| crystal | space group | method | remark | ΔE_mix vs. P-62m PdRuSi and P-62m PdPtSi [meV per atom] |
|---|---|---|---|---|
| PtRu2Pd3Si3 | Amm2 | DFT (PBE) | doubtful: it includes the strain energy of another functional's geometry | -14.54 |